1. lutetium copper oxide LuCu2O4 [No. 88], point defect V_Lu^0, simulation box of 28 atoms: PBEsol+DMFT largest long-lived d-shell local moment in the paramagnetic state 0.147 μB, max. d-shell μ_inst 0.840 μB